RPBE + transition-state theory with a kT/h prefactor gives a Ge dangling bond backed by two Si and one Ge near the interface of SiO₂ on relaxed Si₀.₇₅Ge₀.₂₅(001) (0.9 Å into the Si0.75Ge0.25 from interface 1, total charge 0, reaction: Ge• + HF → Ge-F + H) (remark: one path at one site in one model; the released atom ends up bonded, not free; the products have a lower arrangement; not checked against measurements) a base-10 logarithm of the reverse rate constant (s⁻¹) including zero-point energy at 125 °C of 4.9 and a base-10 logarithm of the reverse rate constant (s⁻¹) including zero-point energy at 400 °C of 8.4.
r²SCAN + transition-state theory with a kT/h prefactor gives a Si dangling bond (backed by two Si and one Ge, a model of the Pb1 centre) near the interface of SiO₂ on biaxially strained Si₀.₅Ge₀.₅(001) (in-plane lattice constant of Si) (1.0 Å into the Si0.5Ge0.5 from interface 1, total charge -1, reaction: Si-H + H in a bond of the channel → bare Si + H2) (remark: one path at one site in one model; the bonds that change differ from those named; the products have a lower arrangement; the same calculation in HSE06 missed its lab check) a base-10 logarithm of the reverse rate constant (s⁻¹) including zero-point energy at 125 °C of 1.1 and a base-10 logarithm of the reverse rate constant (s⁻¹) including zero-point energy at 400 °C of 6.1.
r²SCAN + transition-state theory with a kT/h prefactor gives an interfacial Si dangling bond with two Si and one Ge neighbours at HfO₂/SiO₂ on Si₀.₅Ge₀.₅(001) coherently strained to Si (0.5 Å into the Si0.5Ge0.5 from interface 1, the upper (001) face of Si0.5Ge0.5 against SiO2, total charge +1, reaction: Si-H → bare Si + H in a nearby bond) (remark: one path at one site in one model; the products have a lower arrangement; a carrier stays in the bands, so the reacting atoms have another charge; the same calculation in HSE06 missed its lab check) a base-10 logarithm of the reverse rate constant (s⁻¹) including zero-point energy at 125 °C of 6.0 and a base-10 logarithm of the reverse rate constant (s⁻¹) including zero-point energy at 400 °C of 9.0.
r²SCAN+rVV10 + transition-state theory with a kT/h prefactor predicts that a near-interface Si dangling bond with three Si back-bonds at SiO₂/Si(001) in model 3 (0.8 Å into the Si from interface 2, total charge 0, reaction: Si• + NH3 → Si-NH2 + H) (remark: one path at one site in one model; the bonds that change differ from those named; the released atom ends up bonded, not free; the products have a lower arrangement; not checked against measurements) has a base-10 logarithm of the reverse rate constant (s⁻¹) including zero-point energy at 125 °C of 4.6 and a base-10 logarithm of the reverse rate constant (s⁻¹) including zero-point energy at 400 °C of 8.2.
HISS + transition-state theory with a kT/h prefactor gives an O dangling bond (backed by two Hf) near the interface of amorphous HfO2 on monolayer WSe2 (1.2 Å into the amorphous HfO2 from interface 2, total charge 0, reaction: O-H + H′2 → O-H′ + HH′) (remark: one path at one site in one model; an end point may not be fully relaxed; more than one step, with one saddle converged; not checked against measurements) a base-10 logarithm of the reverse rate constant (s⁻¹) including zero-point energy at 125 °C of -0.6 and a base-10 logarithm of the reverse rate constant (s⁻¹) including zero-point energy at 400 °C of 5.2.
LC-ωPBE + transition-state theory with a kT/h prefactor gives a Si dangling bond (backed by two Si and one O) near the interface of HfSiO4 on Si(001) (0.6 Å into the Si from interface 2, the lower (001) face of Si against HfSiO4, total charge 0, reaction: Si• + H2S → Si-SH + H) (remark: one path at one site in one model; the bonds that change differ from those named; the released atom ends up bonded, not free; not checked against measurements) a base-10 logarithm of the reverse rate constant (s⁻¹) including zero-point energy at 125 °C of -1.2 and a base-10 logarithm of the reverse rate constant (s⁻¹) including zero-point energy at 400 °C of 4.8.
HSE06 + transition-state theory with a kT/h prefactor predicts that an O vacancy near the interface of nitrided SiO2 on the polar faces of 4H-SiC (0.6 Å into the amorphous SiO2 from interface 2, the C face, (000-1), of 4H-SiC against nitrided SiO2, total charge 0, reaction: Si-C + H2O → Si-OH + H-C) (remark: one path at one site in one model; an end point may not be fully relaxed; may include a change elsewhere in the stack; not checked against measurements) has a base-10 logarithm of the reverse rate constant (s⁻¹) including zero-point energy at 125 °C of -12.3 and a base-10 logarithm of the reverse rate constant (s⁻¹) including zero-point energy at 400 °C of -1.8.
HISS + transition-state theory with a kT/h prefactor gives a threefold-coordinated Si atom with one dangling bond and three Si neighbours, near the interface between HfO₂ and Si(001) (0.7 Å into the Si from interface 2, the lower (001) face of Si against HfO2, total charge 0, reaction: Si-H → bare Si + H on a nearby anion) (remark: one path at one site in one model; the atom ends bonded to another, not bare; the same calculation in HSE06 missed its lab check) a base-10 logarithm of the reverse rate constant (s⁻¹) including zero-point energy at 125 °C of 1.1 and a base-10 logarithm of the reverse rate constant (s⁻¹) including zero-point energy at 400 °C of 6.2.